Computed values

Calculations on Sr₂Fe₂O₅ in Cmmm with r2SCAN linear response, mean field yield a linear-response MFA antiferromagnetic transition temperature T_N of 1189 K.
With r2SCAN linear response, mean field, we obtain for BaOs2O6 in Fm-3m a linear-response MFA antiferromagnetic transition temperature T_N of 1006 K.
Calculations on potassium manganese chloride (KMnCl₃) in Pm-3m (transition: Néel) with r2SCAN linear response, mean field yield a linear-response MFA antiferromagnetic transition temperature T_N of 229 K.
With r2SCAN+U linear response, we obtain for SrV₂(P₂)(PO₄)₂ in C2/m (transition: Néel) a linear-response MFA antiferromagnetic transition temperature T_N of 536 K, a Weiss temperature from linear-response exchange parameters of -574 K, a magnon bandwidth from linear-response theory of 43 meV and a spin-wave velocity (linear response) of 19.8 km s⁻¹.
With r2SCAN linear response, mean field, we obtain for GaRuO₄ in I4₁md (transition: Néel) a linear-response MFA antiferromagnetic transition temperature T_N of 397 K.
With PBE+U linear response, mean field, we obtain for LuMn₂Te₅ in P4/nmm (transition: Néel) a linear-response MFA antiferromagnetic transition temperature T_N of 744 K.
Calculations on Li₅Ni₃O₈ in Cm (transition: Néel) with r2SCAN linear response yield a linear-response MFA antiferromagnetic transition temperature T_N of 268 K, a Weiss temperature from linear-response exchange parameters of -273 K, a magnon bandwidth from linear-response theory of 78 meV and a spin-wave velocity (linear response) of 67.1 km s⁻¹.
Calculations on BaCoN in P6₃/mmc (transition: Néel) with r2SCAN linear response, mean field yield a linear-response MFA antiferromagnetic transition temperature T_N of 1147 K.
With r2SCAN linear response, mean field, we obtain for TlCuO₃ in R3c a linear-response MFA antiferromagnetic transition temperature T_N of 830 K.
With r2SCAN linear response, mean field, we obtain for Mg₃CoO₄ in Pm-3m (transition: Néel) a linear-response MFA antiferromagnetic transition temperature T_N of 556 K.
With r2SCAN linear response, mean field, we obtain for Ba2CrOsO6 in P-6m2 a linear-response MFA antiferromagnetic transition temperature T_N of 1020 K.
Calculations on VIrAs in Pnma with r2SCAN linear response, mean field yield a linear-response MFA antiferromagnetic transition temperature T_N of 911 K.
With r2SCAN linear response, mean field, we obtain for LiCu3Ru2O6 in C2/m a linear-response MFA antiferromagnetic transition temperature T_N of 392 K.
With r2SCAN linear response, mean field, we obtain for Ba₂AgRuO₅ in P4/mmm a linear-response MFA antiferromagnetic transition temperature T_N of 410 K.
With r2SCAN linear response, mean field, we obtain for Sr₂CoO₂Cl₂ in I4/mmm a linear-response MFA antiferromagnetic transition temperature T_N of 372 K.
With r2SCAN linear response, mean field, we obtain for RbMn₄AsSe₃ in Amm2 (transition: Néel) a linear-response MFA antiferromagnetic transition temperature T_N of 1292 K.
With r2SCAN linear response, mean field, we obtain for Ni₂MnSe₃ in P6₃/mcm a linear-response MFA antiferromagnetic transition temperature T_N of 733 K.
With r2SCAN linear response, mean field, we obtain for CsMnCl₄ in P4/mbm (transition: Néel) a linear-response MFA antiferromagnetic transition temperature T_N of 512 K.
Calculations on CsRbNi2I6 in P63/mmc (transition: Néel) with r2SCAN linear response, mean field yield a linear-response MFA antiferromagnetic transition temperature T_N of 423 K.
With r2SCAN linear response, mean field, we obtain for Cr₂CCl₂ in P-3m1 (transition: Néel) a linear-response MFA antiferromagnetic transition temperature T_N of 2324 K.
Calculations on NiFeO(PO₄) in Pnma (transition: Néel) with r2SCAN+U linear response yield a linear-response MFA antiferromagnetic transition temperature T_N of 342 K and a Weiss temperature from linear-response exchange parameters of -328 K.
Calculations on Pd2ClF3 in P-1 with r2SCAN linear response, mean field yield a linear-response MFA antiferromagnetic transition temperature T_N of 435 K.
With r2SCAN linear response, mean field, we obtain for BaFe₂S₄ in I422 a linear-response MFA antiferromagnetic transition temperature T_N of 1884 K.
With r2SCAN linear response, mean field, we obtain for Li₂PbOs₂O₇ in I4/mmm a linear-response MFA antiferromagnetic transition temperature T_N of 984 K.